amorphous Ga-Zn oxide (Ga:Zn = 5:1), O atom (bonded to 2 Ga and 1 Zn; 3.83 Å from the defect) at an O vacancy (charge 0; the missing O was bonded to 3 Ga; nearest metals Ga at 1.5 Å, Ga at 1.5 Å, Ga at 2.0 Å, Ga at 3.2 Å and Zn at 3.3 Å); HSE06 on r²SCAN geometries (remark: such values missed their lab check; a learned potential made the glass; the sign means little, as η is near 1); quadrupole coupling C_Q of ¹⁷O -5.64 MHz
a-InGaO (In:Ga = 1:5), O atom (bonded to 1 In and 2 Ga; 3.20 Å from the defect) (the higher in coupling of 2 such) at an O vacancy (charge 0; the missing O was bonded to 3 Ga; nearest metals Ga at 1.4 Å, Ga at 1.6 Å, Ga at 2.8 Å, Ga at 3.2 Å and Ga at 3.4 Å); LAK on r²SCAN geometries (remark: such values missed their lab check; a learned potential made the glass); quadrupole coupling C_Q of ¹⁷O 4.97 MHz
amorphous mixed oxide of indium, gallium and zinc in the atomic proportions 1:1:2, O atom (bonded to 2 In and 1 Ga; 3.75 Å from the defect) at an O vacancy with one H 4.3 Å away (charge -1; as H on metal; the missing O was bonded to 2 In and 2 Zn; the metals nearest to the vacant site are In at 1.7 Å, Zn at 1.9 Å, Zn at 2.0 Å, Zn at 2.6 Å and Zn at 3.3 Å); r2SCAN meta-GGA (remark: such values missed their lab check; a learned potential made the glass; it may ionize in a larger cell; metals trap two of the electrons, and in HSE06 such forms are almost never as stable as charge +1; includes a lasting rearrangement of the glass); quadrupole coupling C_Q of ¹⁷O 3.60 MHz; field-gradient asymmetry η 0.56
amorphous In-Ga-Zn oxide (In:Ga:Zn = 1:3:2), O atom (of a hydroxyl; neighbours In at 2.09 Å (which has 5 O), In at 2.16 Å (6 O); H at 0.986 Å; 0.99 Å from the defect) at interstitial H (charge +1; as a hydroxyl; nearest metals Ga at 2.4 Å, In at 2.5 Å, In at 2.5 Å, Zn at 2.7 Å and Ga at 2.9 Å); LAK on r²SCAN geometries (remark: such values missed their lab check; a learned potential made the glass); quadrupole coupling C_Q of ¹⁷O 6.65 MHz; field-gradient asymmetry η 0.46
amorphous mixed oxide of indium, gallium and zinc in the atomic proportions 1:4:1, O atom (bonded to 1 In and 2 Ga; 3.48 Å from the defect) at interstitial H (charge -1; as a hydroxyl; nearest metals Ga at 2.3 Å, Ga at 2.4 Å, Ga at 2.6 Å, Ga at 2.7 Å and Ga at 2.8 Å); LAK on r²SCAN geometries (remark: such values missed their lab check; a learned potential made the glass; metals trap two of the electrons, and in HSE06 such forms are almost never as stable as charge +1; includes a lasting rearrangement of the glass); quadrupole coupling C_Q of ¹⁷O 6.35 MHz
a-InZnO (In:Zn = 5:1), O atom (bonded to 3 In and 1 Zn; to 4 In without the defect; 3.36 Å from the defect) at interstitial H (charge -1; as a hydroxyl; nearest metals In at 2.6 Å, In at 2.7 Å, In at 2.7 Å, In at 3.0 Å and In at 3.1 Å); HSE06 on r²SCAN geometries (remark: such values missed their lab check; a learned potential made the glass; it may ionize in a larger cell; metals trap two of the electrons, and in HSE06 such forms are almost never as stable as charge +1; includes a lasting rearrangement of the glass); quadrupole coupling C_Q of ¹⁷O -1.75 MHz
amorphous In-Zn oxide (In:Zn = 2:1), O atom (bonded to 3 In and 1 Zn; 2.81 Å from the defect) at an O vacancy (charge +2; the missing O was bonded to 2 In and 2 Zn; nearest metals Zn at 2.0 Å, In at 2.2 Å, Zn at 2.3 Å, In at 2.4 Å and In at 3.6 Å); r2SCAN meta-GGA (remark: such values missed their lab check; a learned potential made the glass; includes a lasting rearrangement of the glass); quadrupole coupling C_Q of ¹⁷O 3.29 MHz; field-gradient asymmetry η 0.29
a-InGaO (In:Ga = 2:1), O atom (bonded to 3 In; 2.92 Å from the defect) at an O vacancy holding one H (charge +1; as H on metal; the missing O was bonded to 2 In and 1 Ga; nearest metals Ga at 2.0 Å, In at 2.1 Å, In at 2.2 Å, In at 3.4 Å and In at 3.6 Å); HSE06 on r²SCAN geometries (remark: such values missed their lab check; a learned potential made the glass; includes a lasting rearrangement of the glass); quadrupole coupling C_Q of ¹⁷O 5.90 MHz
amorphous Ga-Zn oxide (Ga:Zn = 1:1), O atom (bonded to 1 Ga and 2 Zn; 1.77 Å from the defect) at interstitial H (charge +1; as a hydroxyl; nearest metals Zn at 2.3 Å, Zn at 2.3 Å, Ga at 2.4 Å, Zn at 2.5 Å and Ga at 3.0 Å); LAK on r²SCAN geometries (remark: such values missed their lab check; a learned potential made the glass); quadrupole coupling C_Q of ¹⁷O 4.82 MHz
amorphous mixed oxide of indium, gallium and zinc in the atomic proportions 1:2:1, O atom (bonded to 2 In and 1 Zn; 3.11 Å from the defect) at an O vacancy (charge 0; the missing O was bonded to 2 In, 1 Ga and 1 Zn; nearest metals Zn at 1.7 Å, In at 2.1 Å, In at 2.1 Å, Ga at 2.5 Å and In at 3.3 Å); HSE06 on r²SCAN geometries (remark: such values missed their lab check; a learned potential made the glass); quadrupole coupling C_Q of ¹⁷O 4.75 MHz
amorphous mixed oxide of indium, gallium and zinc in the atomic proportions 2:3:1, O atom (bonded to 2 In and 1 Zn; 3.65 Å from the defect) at interstitial H (charge -1; as H on metal; nearest metals In at 1.9 Å, In at 2.0 Å, Ga at 2.7 Å, In at 3.1 Å and Zn at 3.2 Å); r2SCAN meta-GGA (remark: such values missed their lab check; a learned potential made the glass; usually not the lowest form at this charge; includes a lasting rearrangement of the glass); quadrupole coupling C_Q of ¹⁷O 3.20 MHz; field-gradient asymmetry η 0.39
a-GaZnO (Ga:Zn = 1:5), O atom (bonded to 1 Ga and 3 Zn; 3.23 Å from the defect) at interstitial H (charge +1; as a hydroxyl; nearest metals Zn at 2.4 Å, Ga at 2.5 Å, Zn at 2.6 Å, Zn at 2.6 Å and Zn at 2.8 Å); LAK on r²SCAN geometries (remark: such values missed their lab check; a learned potential made the glass; includes a lasting rearrangement of the glass); quadrupole coupling C_Q of ¹⁷O 2.23 MHz
amorphous Ga-Zn oxide (Ga:Zn = 2:1), O atom (bonded to 1 Ga and 3 Zn at 1.89 to 2.12 Å), defect-free, quenched sample 3; HSE06 on r²SCAN geometries (remark: such values missed their lab check; a learned potential made the glass); quadrupole coupling C_Q of ¹⁷O -1.62 MHz
amorphous In-Ga-Zn oxide (In:Ga:Zn = 2:1:2), O atom (bonded to 2 In and 1 Zn; 3.15 Å from the defect) at an O vacancy holding one H (charge -1; as H on metal; the missing O was bonded to 1 In, 1 Ga and 1 Zn; nearest metals Ga at 1.8 Å, Zn at 1.9 Å, Zn at 2.5 Å, In at 2.7 Å and Ga at 3.6 Å); r2SCAN meta-GGA (remark: such values missed their lab check; a learned potential made the glass; it may ionize in a larger cell; metals trap two of the electrons, and in HSE06 such forms are almost never as stable as charge +1); quadrupole coupling C_Q of ¹⁷O 5.19 MHz; field-gradient asymmetry η 0.33
amorphous In-Ga-Zn oxide (In:Ga:Zn = 3:1:1), O atom (bonded to 2 In and 1 Ga; 3.82 Å from the defect) at interstitial H (charge -1; as a hydroxyl; nearest metals Zn at 2.3 Å, In at 2.5 Å, Zn at 2.5 Å, In at 2.7 Å and In at 3.0 Å); r2SCAN meta-GGA (remark: such values missed their lab check; a learned potential made the glass; metals trap two of the electrons, and in HSE06 such forms are almost never as stable as charge +1); quadrupole coupling C_Q of ¹⁷O 5.52 MHz; field-gradient asymmetry η 0.42
amorphous mixed oxide of indium, gallium and zinc in the atomic proportions 3:1:2, O atom (bonded to 2 In, 1 Ga and 1 Zn; 3.04 Å from the defect) at interstitial H (charge -1; as H on metal; nearest metals Zn at 1.7 Å, In at 1.8 Å, In at 2.8 Å, In at 2.8 Å and Ga at 3.4 Å); LAK on r²SCAN geometries (remark: such values missed their lab check; a learned potential made the glass; usually not the lowest form at this charge); quadrupole coupling C_Q of ¹⁷O 1.45 MHz
amorphous In-Zn oxide (In:Zn = 1:2), O atom (of a hydroxyl; neighbours Zn at 1.96 Å (which has 4 O), Zn at 2.00 Å (5 O), In at 2.20 Å (6 O); H at 0.993 Å; 0.99 Å from the defect) at two interstitial H from a split H2 (charge 0; as one H on metal and a hydroxyl; the metals nearest to either H are Zn at 1.6 Å, Zn at 2.4 Å, Zn at 2.4 Å, Zn at 2.5 Å and In at 2.6 Å); r2SCAN meta-GGA (remark: such values missed their lab check; a learned potential made the glass); quadrupole coupling C_Q of ¹⁷O -4.44 MHz; field-gradient asymmetry η 0.62
amorphous mixed oxide of indium, gallium and zinc in the atomic proportions 10:1:1, O atom (bonded to 4 In; 3.28 Å from the defect) at interstitial H (charge -1; as H on metal; nearest metals Ga at 1.6 Å, In at 2.9 Å, In at 3.1 Å, Zn at 3.2 Å and In at 3.3 Å); HSE06 on r²SCAN geometries (remark: such values missed their lab check; a learned potential made the glass; the structure isn't a minimum in HSE06; usually not the lowest form at this charge); quadrupole coupling C_Q of ¹⁷O -2.87 MHz
amorphous mixed oxide of indium, gallium and zinc in the atomic proportions 3:2:1, O atom (bonded to 3 In; 3.67 Å from the defect) at an O vacancy (charge +2; the missing O was bonded to 4 In; nearest metals In at 2.3 Å, In at 2.4 Å, In at 2.6 Å, In at 2.7 Å and Ga at 3.3 Å); HSE06 on r²SCAN geometries (remark: such values missed their lab check; a learned potential made the glass; the structure isn't a minimum in HSE06); quadrupole coupling C_Q of ¹⁷O 5.76 MHz
amorphous In-Ga oxide (In:Ga = 1:2), O atom (bonded to 1 In and 2 Ga; 3.09 Å from the defect) at an O vacancy holding two H (charge +2; as one H on metal and a hydroxyl; the missing O was bonded to 2 In and 1 Ga; nearest metals Ga at 1.9 Å, In at 2.7 Å, Ga at 3.0 Å, Ga at 3.2 Å and In at 3.4 Å); HSE06 on r²SCAN geometries (remark: such values missed their lab check; a learned potential made the glass); quadrupole coupling C_Q of ¹⁷O -3.65 MHz
amorphous In2O3, O atom (bonded to 3 In; 2.80 Å from the defect) at interstitial H (charge -1; as a hydroxyl; nearest metals In at 2.6 Å, In at 2.7 Å, In at 2.7 Å, In at 2.9 Å and In at 3.5 Å); HSE06 on r²SCAN geometries (remark: such values missed their lab check; a learned potential made the glass; it may ionize in a larger cell; metals trap two of the electrons, and in HSE06 such forms are almost never as stable as charge +1; includes a lasting rearrangement of the glass); quadrupole coupling C_Q of ¹⁷O -4.62 MHz
a-InGaO (In:Ga = 3:1), O atom (bonded to 2 In and 2 Ga; 3.76 Å from the defect) at an O vacancy (charge +2; the missing O was bonded to 4 In; nearest metals In at 2.2 Å, In at 2.4 Å, In at 2.7 Å, In at 2.7 Å and In at 3.3 Å); HSE06 on r²SCAN geometries (remark: such values missed their lab check; a learned potential made the glass; includes a lasting rearrangement of the glass); quadrupole coupling C_Q of ¹⁷O -2.35 MHz
amorphous In-Ga-Zn oxide (In:Ga:Zn = 1:3:6), O atom (of a hydroxyl; neighbours Zn at 1.96 Å (which has 4 O), In at 2.03 Å (4 O); H at 0.993 Å; 0.99 Å from the defect) at interstitial H (charge +1; as a hydroxyl; nearest metals Zn at 2.5 Å, Ga at 2.7 Å, In at 2.8 Å, Zn at 3.0 Å and Zn at 3.1 Å); HSE06 on r²SCAN geometries (remark: such values missed their lab check; a learned potential made the glass); quadrupole coupling C_Q of ¹⁷O 7.14 MHz; field-gradient asymmetry η 0.71
amorphous mixed oxide of indium, gallium and zinc in the atomic proportions 2:1:1, O atom (bonded to 1 In, 1 Ga and 1 Zn at 1.81 to 2.10 Å), defect-free, quenched sample 8; r2SCAN meta-GGA (remark: such values missed their lab check; a learned potential made the glass); quadrupole coupling C_Q of ¹⁷O 5.20 MHz; field-gradient asymmetry η 0.75
amorphous mixed oxide of indium, gallium and zinc in the atomic proportions 1:1:4, O atom (bonded to 4 Zn; 3.41 Å from the defect) at an O vacancy (charge 0; the missing O was bonded to 1 In and 2 Zn; nearest metals Zn at 1.6 Å, Zn at 1.7 Å, In at 1.8 Å, Zn at 2.8 Å and In at 3.0 Å); r2SCAN meta-GGA (remark: such values missed their lab check; a learned potential made the glass); quadrupole coupling C_Q of ¹⁷O 1.84 MHz; field-gradient asymmetry η 0.30
a-InZnO (In:Zn = 1:1), O atom (bonded to 3 In and 1 Zn; 3.93 Å from the defect) at an O vacancy holding two H (charge +2; as one H on metal and a hydroxyl; the missing O was bonded to 3 In and 1 Zn; nearest metals Zn at 1.8 Å, In at 2.2 Å, In at 2.3 Å, In at 2.8 Å and In at 3.0 Å); r2SCAN meta-GGA (remark: such values missed their lab check; a learned potential made the glass); quadrupole coupling C_Q of ¹⁷O 2.65 MHz; field-gradient asymmetry η 0.43
a-InGaO (In:Ga = 1:1), O atom (bonded to 2 In and 1 Ga; 2.71 Å from the defect) at an O vacancy holding one H (charge +1; as H on metal; the missing O was bonded to 3 In and 1 Ga; nearest metals In at 2.0 Å, In at 2.1 Å, Ga at 2.4 Å, In at 2.6 Å and In at 3.8 Å); HSE06 on r²SCAN geometries (remark: such values missed their lab check; a learned potential made the glass); quadrupole coupling C_Q of ¹⁷O 5.66 MHz
InGaZnO₄ in a low-density amorphous state at 5.53 g/cm³, O atom (bonded to 2 In and 2 Zn; 3.34 Å from the defect) at an O vacancy with one H 4.3 Å away (charge +1; as H on metal; the missing O was bonded to 3 Ga and 1 Zn; the metals nearest to the vacant site are Ga at 2.1 Å, Zn at 2.2 Å, Ga at 2.4 Å, Ga at 2.5 Å and Ga at 3.1 Å); LAK on r²SCAN geometries (remark: such values missed their lab check; a learned potential made the glass; the structure isn't a minimum in HSE06); quadrupole coupling C_Q of ¹⁷O 2.29 MHz
amorphous mixed oxide of indium, gallium and zinc in the atomic proportions 2:1:3, O atom (bonded to 3 In and 1 Zn at 1.96 to 2.37 Å), defect-free, quenched sample 6; HSE06 on r²SCAN geometries (remark: such values missed their lab check; a learned potential made the glass); quadrupole coupling C_Q of ¹⁷O 2.86 MHz
a-InZnO (In:Zn = 1:5), O atom (bonded to 1 In and 3 Zn at 1.97 to 2.21 Å), defect-free, quenched sample 4; HSE06 on r²SCAN geometries (remark: such values missed their lab check; a learned potential made the glass); quadrupole coupling C_Q of ¹⁷O -2.42 MHz